| Crystal | Space group | Case | Functional | Remark | Result |
|---|---|---|---|---|---|
| K2PbSnGeSe4 | Cm | - | MACE-MPA-0 (machine-learned potential) | - | bulk modulus K 18 GPa |
| Zr6PdTe2 | P31m | neutral Pd on the Zr site (Pd_Zr) (12-fold site), 27-atom cell, from the pure elements | DFT (r2SCAN) | - | E_f 0.4 eV |
| TiNb2Ru4Al | R-3m | neutral Ti on the Nb site (Ti_Nb), 32-atom cell, from the pure elements | DFT (LDA) | doubtful: it includes the strain energy of another functional's geometry | E_f -1.1 eV |
| Ti4InC2P | P-6m2 | - | DFT (r2SCAN) | - | mean atomic volume 14 Å3/atom |
| Rb2WClBr5 | I4mm | - | mBEEF | - | mean atomic volume 33 Å3/atom |
| SiSSe | P21/c | - | HSE06+D3 | - | mean atomic volume 26 Å3/atom |
| Y2Hf2N3(001) surface | C2/m | 10.9 Å film | r2SCAN+SOC | - | density of electronic states g(E) within roughly 0.2 eV on either side of the Fermi level 0.451 states/eV per atom |
| KBr3 | P-1 | (001) surface, 14.0 Å film | N12-SX | - | electron affinity 3.8 eV |
| In2Ga5P3Sb4 | Cm | Te on the P site (Te_P) (next to 4 In), 1 in 9 | hybrid DFT (HSE06) | doubtful | substitution energy E_sub 0.7 eV |
| Ag8Cu | P-3m1 | - | r2SCAN+SOC | - | density of electronic states g(E) within roughly 0.4 eV on either side of the Fermi level 0.252 states/eV per atom |
| Hf3S5Te | P31m | neutral S vacancy (V_S) (site 1 of 2), 27-atom cell | r2SCAN+D3(BJ)-ATM | - | computed largest gap near E_F 1.323 eV; computed energy gap between occupied and unoccupied states 0.000 eV |
| Ag4CuIn | P4/mmm | neutral Cu vacancy, 24-atom cell | optPBE-vdW | - | density of electronic states g(E) within roughly 0.4 eV on either side of the Fermi level 0.317 states/eV per atom |